Formula, Case, Method, Remark, Result
α-cristobalite SiO2(101) with 4.9 single silanols per nm², "etch step (*O)SiF(CH3)2 + HF(g) + H2O(g) → *OH + H2O(g) + SiF2(CH3)2(g) (HF breaking the last Si-O back bond, with H2O as the proton's relay), 1.63 nm² cell", transition-state theory on HSE06-D3(BJ)//r2SCAN+rVV10 with a ωB97M-V cluster correction, r2SCAN+rVV10 missed its lab check on barriers; the products lie above the transition state, base-10 logarithm of the first-order rate constant in s⁻¹ for reaction of the adsorbed reactant at 25 °C -2.3; base-10 logarithm of the first-order rate constant in s⁻¹ for reaction of the adsorbed reactant at 250 °C 3.8; base-10 logarithm of the first-order rate constant in s⁻¹ for reaction of the adsorbed reactant at 600 °C 7.0
amorphous HfO₂ with an areal OH density of 6.7 groups/nm², "reaction O-H* + ZnEt2 → O-ZnEt* + C2H6 (first ligand exchange), 1.19 nm² cell", transition-state theory on rev-vdW-DF2//r2SCAN+rVV10, r2SCAN+rVV10 missed its lab check on barriers; one patch of a glass that a learned potential made, "log₁₀ of the first-order rate constant for reaction from the adsorbed state, in s⁻¹, at 300 °C 8.4; log₁₀ of the first-order rate constant for reaction from the adsorbed state, in s⁻¹, at 400 °C 9.0"
otherwise clean Ge(001)-2×1, "reaction SiH2Cl* → SiH2* + Cl* (decomposition of an adsorbed fragment; the group's Cl moves to a surface Ge atom that is three or more bonds from its site, and its Si atom bonds to a surface Ge atom that is two bonds from its site) at the two atoms of one dimer (Ge-SiH2Cl and Ge-Cl), 2.56 nm² cell", transition-state theory on HSE06-D3(BJ)//r2SCAN+rVV10, "r2SCAN+rVV10 missed its lab check on barriers; a higher saddle may lie on the way; a state with two lone dangling bonds may have a lower, spin-polarized form; other bonds change too; the reference surface relaxed to a lower form", log10 of k in 1/s for the activated step at a temperature of 300 °C -1.4; log10 of k in 1/s for the activated step at a temperature of 400 °C 0.6; log10 of k in 1/s for the activated step at a temperature of 500 °C 2.1
otherwise adsorbate-free GaP(110), "reaction Cl* + H* → HCl(g) (recombinative desorption) at two top atoms that face each other across a trough (Ga-Cl and P-H), 1.25 nm² cell", transition-state theory on r2SCAN+rVV10, this method missed its lab check on barriers; the products lie above the transition state; the saddle may be that of another motion, decimal log of the per-second rate constant for surmounting the reaction barrier at 400 °C 6.1; decimal log of the per-second rate constant for surmounting the reaction barrier at 550 °C 7.5; decimal log of the per-second rate constant for surmounting the reaction barrier at 700 °C 8.5
HfF₄(100) with one added HfF₄ unit, "ligand transfer F* + Hacac → acac* + HF, which hands acac to the added Hf atom (originally bonded to 6 F), 1.52 nm² cell", transition-state theory on ωB97M-V//r2SCAN+rVV10, r2SCAN+rVV10 missed its lab check on barriers; a higher saddle may lie on the way; a lower path may exist, log10 of the first-order rate constant in s⁻¹ for reaction of the adsorbed reactant at 150 °C -8.5; log10 of the first-order rate constant in s⁻¹ for reaction of the adsorbed reactant at 250 °C -4.4; log10 of the first-order rate constant in s⁻¹ for reaction of the adsorbed reactant at 350 °C -1.6
bare β-Si3N4(0001), "reaction AlMe2* → AlMe* + Me* (further dissociation; following AlMe3 → AlMe2* + Me*; the grafted Al is bonded to three N and one Si of the surface), 1.50 nm² cell", transition-state theory on HSE06-D3(BJ)//r2SCAN+rVV10, "not checked against measurements; a ligand had already left the adsorbed group, unlike in the equation; a lower path may exist; the starting fragment isn't quite the equation's", decimal log of the per-second rate constant for surmounting the reaction barrier at 100 °C -4.3; decimal log of the per-second rate constant for surmounting the reaction barrier at 200 °C -0.8; decimal log of the per-second rate constant for surmounting the reaction barrier at 300 °C 1.5; decimal log of the per-second rate constant for surmounting the reaction barrier at 400 °C 3.1
clean (111) face of In₂O₃ in the bixbyite structure, "etch step *OH + *OH → *O + H2O(g) (H2O forming from OH and a neighbouring OH; once the site has reacted with 2 HF), 1.78 nm² cell", transition-state theory on HSE06-D3(BJ)//r2SCAN+rVV10, not checked against measurements; the initial surface may have a lower form; the products lie above the transition state, "log (base 10) of the elementary rate constant for barrier crossing, in 1/s, at a temperature of 25 °C -11.3; log (base 10) of the elementary rate constant for barrier crossing, in 1/s, at a temperature of 250 °C -0.9; log (base 10) of the elementary rate constant for barrier crossing, in 1/s, at a temperature of 600 °C 4.6"
otherwise H-passivated Si(110) surface, "reaction SiHCl3(g) → SiCl3* + H* (dissociative adsorption) at two top atoms that face each other across a trough (bare Si and bare Si), 1.25 nm² cell", transition-state theory on HSE06-D3(BJ)//r2SCAN+rVV10, r2SCAN+rVV10 missed its lab check on barriers, "log₁₀ of the first-order rate constant for reaction from the adsorbed state, in s⁻¹, at 800 °C 11.7; log₁₀ of the first-order rate constant for reaction from the adsorbed state, in s⁻¹, at 1000 °C 11.8"
"α-Al₂O₃(0001) after chlorination, bearing 5.1 terminal Cl and 5.1 bridging OH per nm²", "reaction O-H* + AlMe2(OiPr) → O-AlMe(OiPr)* + CH4 (first ligand exchange), 1.37 nm² cell", transition-state theory on rev-vdW-DF2//r2SCAN+rVV10, r2SCAN+rVV10 missed its lab check on barriers, "log₁₀ of the first-order rate constant for reaction from the adsorbed state, in s⁻¹, at 100 °C -3.6; log₁₀ of the first-order rate constant for reaction from the adsorbed state, in s⁻¹, at 200 °C -0.4; log₁₀ of the first-order rate constant for reaction from the adsorbed state, in s⁻¹, at 300 °C 1.7; log₁₀ of the first-order rate constant for reaction from the adsorbed state, in s⁻¹, at 400 °C 3.2"
LaF3(0001), "ligand transfer F* + AlCl3 → Cl* + AlFCl2, which hands Cl to a top La atom (originally bonded to 9 F), 1.33 nm² cell", transition-state theory on rev-vdW-DF2//r2SCAN+rVV10, r2SCAN+rVV10 missed its lab check on barriers; a higher saddle may lie on the way; a lower path may exist; the products lie above the transition state, log10 of the first-order rate constant in s⁻¹ for reaction of the adsorbed reactant at 150 °C 1.6; log10 of the first-order rate constant in s⁻¹ for reaction of the adsorbed reactant at 250 °C 3.6; log10 of the first-order rate constant in s⁻¹ for reaction of the adsorbed reactant at 350 °C 4.9
Cu(111) clean surface, "reaction Si2H6 → SiH3* + SiH3* (dissociative adsorption), 0.88 nm² cell", transition-state theory on r2SCAN+rVV10, this method missed its lab check on barriers; the saddle may be that of another motion, "log₁₀ of the first-order rate constant for reaction from the adsorbed state, in s⁻¹, at 100 °C 11.9"
"hydrogen-passivated (2×1) reconstruction of the silicon (001) surface, outside the reaction site", "reaction Ge2H5* → GeH* + GeH4(g) (elimination from an adsorbed fragment; the group's GeH3 leaves with one of its own H atoms) at the two atoms of one dimer (Ge-Ge2H5 and Ge-H), 2.36 nm² cell", transition-state theory on RPBE//r2SCAN+rVV10, not checked against measurements; the products lie above the transition state; this method's largest rise lies between other states, log10 of the rate constant in s⁻¹ from the start of the path at 400 °C 2.9; log10 of the rate constant in s⁻¹ from the start of the path at 600 °C 5.2; log10 of the rate constant in s⁻¹ from the start of the path at 800 °C 6.7; log10 of the rate constant in s⁻¹ from the start of the path at 1000 °C 7.7